Calculated properties

pristine (-111) facet of m-ZrO2, Si atom (in C3H9OSi; bonded to O and 3 C) of reacted SiMe3(OH) (split into C3H9OSi (on Zr) and H (on O)), adsorbate coverage of 0.75 per nm² by r2SCAN+rVV10 (remark: other products may be lower) -> length of the Si–O bond 1.64 Å, smallest bonded Si–C distance 1.86 Å, maximum Si–C bond length 1.88 Å, height h above the top non-H atom of the adsorbate-free slab 2.1 Å